DFT results

Task: estimate the a mean-field microkinetic model on RPBE//rev-vdW-DF2 (worse than guessing on published processes) result for thermal atomic layer deposition of Rh on Rh(111) from Rh(acac)(CO)2 and O2, with the metal precursor dosed first (doses: 10 Pa for 2 s then 100 Pa for 10 s, with 5 s purges, acac: acetylacetonate) (remark: this model missed its lab check; depends on steps whose barriers are unknown; the model has no sink for the precursor's carbon, so any that stays limits growth; self-limited growth, with solid C favoured).
Answer: net Rh loading per cycle at T = 200 °C 0.67 atoms/nm²